- Mo2CrMn3 (space group R-3m), +1% (0001) biaxial strain, out-of-plane dimension fixed: GGA-PBEsol lowest optical phonon at the zone centre (negative if imaginary) 133.0 cm⁻¹
- NaIn2BiI6 (space group R3): AM05 volume 43 Å³ per atom
- BeMg3SeTeS2 (space group Cm): r²SCAN static permittivity 7
- CaSnO3 (space group Imma): r²SCAN mean electronic relative permittivity 3.903, long-wavelength refractive index (mean over directions) 1.976